Simulation summary

α-cristobalite SiO2(101) with 4.9 single silanols per nm², gain peak (mostly the O-H stretch of weakly hydrogen-bonded OH bonded to Si; the lower in wavenumber of 2 such) in the infrared difference spectrum (after less before, reacting groups only, field normal to the surface, 20 cm-1 line width) of the step O-SiMe3* + AlCl3 → O-AlCl2* + SiMe3Cl (earlier: SiMe3(NMe2) binds at O-H and loses NMe2 as HNMe2), 1.6 nm² cell; r2SCAN+rVV10 (remark: not checked against measurements; the product may have lower forms); IR intensity gain per cell, expressed as a single line of equal peak height: 130 km/mol
Si(110) with adsorbed H covering the rest of the surface, gain peak (mostly the Si-H stretch of SiH bonded to three Si) in the infrared difference spectrum (after less before, reacting groups only, field normal to the surface, 20 cm-1 line width) of the step GeH4(g) → GeH3* + H* (at two bonded surface atoms (bare Si and bare Si)), simulation cell of 1.3 nm²; r2SCAN+rVV10 (remark: not checked against measurements; the product may have lower forms); IR intensity gain per cell, expressed as a single line of equal peak height: 9.3 km/mol